Computed values

Calculations on triclinic CdHg4Se3S2 (space group P1, no. 1) with DFT-PBEsol yield an energy relative to the composition-weighted average of CdHg4Se5 and CdHg4S5 in their I-4 forms of 4.707 meV/atom.
Calculations on triclinic CdHg4SeS4 (space group P1, no. 1) with DFT-r2SCAN yield an energy relative to the composition-weighted average of CdHg4Se5 and CdHg4S5 in their I-4 forms of 2.715 meV/atom.